DFT results

crystal  case  theory  remark  result
beta-Ga2O3  Sn_Ga-Be_Ga pair, charge +1, spin 1/2, on the Ga site with 4 O at a mean 1.84 Å and the Ga site with 6 O at a mean 2.00 Å, about Cs symmetry, nucleus: Ga with 4 O at 1.83 to 1.88 Å, 3.36 Å from the atom with the most spin, mean of 2 alike  hybrid DFT (HSE06)  the isotropic part lacks core polarization  smallest-magnitude principal value of the ⁶⁹Ga hyperfine tensor -2.29 MHz; middle principal value of A(⁶⁹Ga) by magnitude -3.48 MHz; ⁶⁹Ga A-tensor eigenvalue of largest magnitude -3.63 MHz
α-cristobalite SiO2(101) slab with single (Q3) silanols at a coverage of 4.9 nm⁻²  C atom (in C10H10O3Sc; bonded to H and 2 C; C-C 1.35 to 1.49 Å) of the adsorbed product of the step O-Sc(C5H5)2* + O3 → O-Sc(C5H5)(C5H5O3)* (earlier: ScCp3 binds at O-H and loses Cp as CpH), adsorbate coverage of 0.61 per nm²  r2SCAN on r2SCAN+rVV10 geometries  the product may have lower forms  ground-state QTAIM charge of C 0.06 e; net Bader charge of the core-ionized carbon atom, core-hole charge included -1.20 e; adsorbate's uptake of Bader electrons in response to core ionisation (overstates the charge transfer) 0.09